Computed values

crystal; space group; case; method; remark; result
Ni1 Pd1; #187; (1,1) superlattice; MEAM (force field); -; volume per atom 13.2 Å^3/atom
Ag1 As2 Ba1 Co1 Eu1; #25; (1,1) superlattice; GGA-PBEsol; -; "crystallographic density D_x 7.191 g/cm³; mean nearest-neighbour (NN) spacing 2.658 Å; lattice constant a 4.210 Å; unit cell dimension b 4.514 Å; unit cell dimension c 7.363 Å; mean separation ⟨d⟩ between barium and its 12 closest neighbors 3.310 Å"
Se1 Te1 V1; -; nanosheet, 2L, θ = 0°, Se-over-hollow registry; vdW-DF; doubtful; "N(E) within ~0.2 eV of E_F 0.281 states/eV per atom; spin polarization near the Fermi level -28.27 %"
Ag3 Al3 Li2; #59; (2,2) superlattice; PET-MAD-S 1.6 (machine-learned potential); -; "Voigt–Reuss–Hill shear modulus 27.60 GPa; aggregate Young's modulus Y (VRH) 72.87 GPa; Poisson's ratio (Voigt–Reuss–Hill average) 0.320; longitudinal acoustic velocity (polycrystalline average) 4.382 km/s; transverse acoustic velocity v_T in polycrystalline form 2.254 km/s; Debye temperature Θ_D from the average sound velocity 298.3 K"
Sc2AlGaO6; R3; -; r²SCAN; -; calculated band gap 5.17 eV
tungsten disulfide; -; nanosheet, 2L, parallel, top-layer S over bottom-layer W; HSE06@PBE; -; calculated band gap 1.90 eV
Al3 As2 Sb1; #156; -; PBE0; -; calculated band gap 2.04 eV
Pb2 S1 Se1 Sn2 Te2; #123; (1,1) superlattice; PET-MAD-S 1.6 (machine-learned potential); -; formation energy from the elements -0.40 eV/atom
As1 Cd2 I1; -; nanosheet, 2L, parallel, top-layer I over bottom-layer As; PET-OMat-S+D3(BJ) (machine-learned potential); -; bilayer binding energy 0.190 J/m²
Bi1 Hf1 Zn1; #123; (1,1) superlattice; r²SCAN; -; N(E) within ~0.4 eV of E_F 0.562 states/eV per atom
Ge1 Se1 Sn1 Te1; #26; -; rev-vdW-DF2; -; electron effective mass 0.18 mₑ
Pd2 Pt1 Sn1 Te4; #2; (2,2) superlattice; GGA-PBEsol; -; formation energy from the elements -0.26 eV/atom